formula; symmetry; theory; La spin moment [μ_B]; Ru spin moment [μ_B]
C15 LaRu2; Fd-3m; DFT-PBEsol; 0.00; 0.00